compound; space group; system; method; result; measured
Bi4Sc4Se8TeS3; Pm, no. 6; on the lattice of Bi4As4Se8TeS3; rev-vdW-DF2; theoretical smallest direct gap 0.787 eV; -
HgMg7S6Se2; P3m1, no. 156; -; r²SCAN-L; theoretical smallest direct gap 1.637 eV; -
wurtzite-derived ZnSiN2; -; +1.5% shear strain between [001] and [100]; HSEsol; theoretical smallest direct gap 5.111 eV; -
Sr2SnTe3; P-3m1, no. 164; -; evGW0@PBEsol; theoretical smallest direct gap 2.046 eV; -
Bi2CN2O2; P-3m1, no. 164; -1.2% biaxial strain in the (10-10) plane; DFT-HSE06; "theoretical smallest direct gap 3.318 eV; strain-induced change in total energy 2.455 meV atom⁻¹; avg. in-plane stress (+ = tension) -1.941 GPa"; -
Mg2Pb3GeSn2S8; C2/m, no. 12; -; DFT-HSE06; theoretical smallest direct gap 0.387 eV; -
Ti3Pt4Bi4; I-42m, no. 121; -2% biaxial strain in the (100) plane; evGW0@r²SCAN; theoretical smallest direct gap 1.140 eV; -
TeAsCl; P3m1, no. 156; -; r²SCAN-L; theoretical smallest direct gap 1.408 eV; -
Cd2BiPS6; Cmc2_1, no. 36; -; B3LYP; theoretical smallest direct gap 2.360 eV; -
rock-salt MgSe; Fm-3m, no. 225; at 2 GPa; DFT-PBEsol; theoretical smallest direct gap 2.708 eV; MgSe (zinc blende, F-43m) at ambient pressure: band gap = 4.05 eV (300 K)
Ge3H10Cl2N2O4; P-1; -; DFT (LDA); theoretical smallest direct gap 3.711 eV; -
ZnSiSb2; Pna21; -; PBE0; theoretical smallest direct gap 1.673 eV; -
Li2Ga2Se3S; Fmm2; -; DFT-HSE06; theoretical smallest direct gap 2.894 eV; -
CaAl2Te4; I422, no. 97; +1% biaxial strain in the (110) plane; DFT-HSE06; "theoretical smallest direct gap 2.168 eV; strain-induced change in total energy 1.311 meV atom⁻¹; avg. in-plane stress (+ = tension) 0.674 GPa"; -
InAl5Sb6; Pm; +0.5% biaxial strain in the (001) plane; HSE06@PBE; theoretical smallest direct gap 1.738 eV; -
In7GaP2As6; Pmm2, no. 25; +1% biaxial strain in the (001) plane; B3LYP; theoretical smallest direct gap 0.715 eV; -
Sr3Bi2O4Te2; R-3m, no. 166; -; r²SCAN+D4; theoretical smallest direct gap 1.810 eV; -
ScCuHf2N4; Cmcm; -; HISS; theoretical smallest direct gap 1.752 eV; -
CsB3S5; P1, no. 1; +1.5% uniaxial strain along [100]; DFT-r2SCAN; theoretical smallest direct gap 2.915 eV; -
Pb3ZrTiSnO9; Cm, no. 8; -1% biaxial strain in the (010) plane; DFT-HSE06; theoretical smallest direct gap 4.027 eV; -
ZnPb2S2Se; C2; -; r²SCAN0; theoretical smallest direct gap 2.379 eV; -
CuAgHgSnTe4; I-4, no. 82; -; DFT-HSE06; theoretical smallest direct gap 0.272 eV; -
C7H4F2Se; P2_1/m, no. 11; at 1 GPa; HISS+SOC; "theoretical smallest direct gap 2.073 eV; directional harmonic mean hole mass ⟨1/mh*⟩⁻¹ 0.690 m0"; -
LaAuTe2; Pc, no. 7; -; revM06; theoretical smallest direct gap 3.544 eV; -
CB4Cl6O; R3m; +4.5% shear strain between [11-20] and [0001]; HSE06+D3; "theoretical smallest direct gap 5.459 eV; strain-induced change in total energy 0.346 meV atom⁻¹; shearing stress (τ) 0.106 GPa"; -
Na2BrI; P4/mmm, no. 123; -; DFT-HSE06; theoretical smallest direct gap 4.861 eV; -
Pb2HfTiO6; Fm-3m, no. 225; -; GW (G₀W₀@HSE06); theoretical smallest direct gap 3.396 eV; -
InSnPS6; R3, no. 146; on the lattice of BiSnPS6; PBEsol+D3(BJ); theoretical smallest direct gap 0.486 eV; -
Sr2Ca2As2Se; I4/mmm, no. 139; at 1 GPa; PBEsol0; theoretical smallest direct gap 1.622 eV; -
TiPt2S5Se; Cm, no. 8; -0.75% uniaxial strain along [100]; DFT (LDA); theoretical smallest direct gap 0.633 eV; -
Hf3TiS4Se4; P-3m1, no. 164; +0.5% biaxial strain in the (0001) plane; TASK; theoretical smallest direct gap 0.582 eV; -
InGeTe3; P-31m, no. 162; -; DFT (LDA); theoretical smallest direct gap 0.500 eV; -